DFT results

- GaNb₄Sb₂ (I4/mcm): HISS theoretical band gap 0.0 eV
- Zn5S4Se (I-4m2), (100) surface, 3.8 Å film: r²SCAN ionization potential (IP) 6.1 eV
- AuNaGe (Imm2), Pd at the Au position (Pd_Au), 1 in 8: rVV10 near-Fermi-level density of states (DOS, window half-width ≈ 0.4 eV) 0.330 states/eV per atom
- BeAg2GeO4 (I-4), Pb substituting for Ag (site 2 of 2), 1 in 8: HSE06 theoretical widest gap in the density of states around EF 2.534 eV, theoretical HOMO-LUMO gap 0.000 eV
- La2Se3 (P21/m), (100) surface, 8.2 Å film: r²SCAN ionization potential (IP) 5.4 eV
- Hf3ZrRh2 (P4mm), Ta substituting for Hf (next to 5 Hf, 4 Rh and 4 Zr), 1 in 12: r²SCAN near-Fermi-level density of states (DOS, window half-width ≈ 0.4 eV) 0.681 states/eV per atom
- SnCu₂SSe₂ (Cmc2₁): PBEsol G_Hill 24.60 GPa, isotropic Young's modulus in the Voigt–Reuss–Hill (VRH) scheme 65.91 GPa, Poisson's ratio νH in the Hill approximation 0.340, aggregate compressional wave velocity VP 4.265 km/s, transverse elastic wave velocity in the polycrystal 2.102 km/s, Debye characteristic temperature from elastic data 252.1 K
- silicon(IV) oxide (SiO₂) (Cmc2₁), neutral Ar interstitial (Arᵢ), 24-atom cell, O-rich: HSE06 formation energy 0.3 eV
- 3R-lithium titanium disulfide (R-3m): r2SCAN-L near-Fermi-level density of states (DOS, window half-width ≈ 0.4 eV) 0.579 states/eV per atom
- ZrWO4 (I41/amd), neutral Ne interstitial, 24-atom cell, from the pure elements: PET-OMAD-S (machine-learned potential) formation energy 4.1 eV
- Au₂Ti(101) slab (I4/mmm), 15.8 Å film: HISS (remark: doubtful: it includes the strain energy of another functional's geometry) surface energy σ 1.9 J/m²
- Cu₃MnTi₈ (P4/mmm): SCAN+rVV10 near-Fermi-level density of states (DOS, window half-width ≈ 0.4 eV) 0.916 states/eV per atom
- InCu₂Au₃(010) slab (Cmmm), 6.5 Å film: PBEsol (remark: doubtful) vacuum work function 4.6 eV
- Mo₈W₃Ta (Immm): PBEsol formation enthalpy -0.1 eV atom⁻¹
- GaAl₅In₂B₂P₁₀ (Cm): r²SCAN (remark: doubtful: it includes the strain energy of another functional's geometry) enthalpy of mixing ΔH_mix from the R3m end members InGa₃BP₅ and InAl₃BP₅ 0.233 meV per atom
- RhIr₈, (100)-oriented film, about 8 Å thick ({110} on the underlying cubic axes): PBEsol vacuum work function 5.0 eV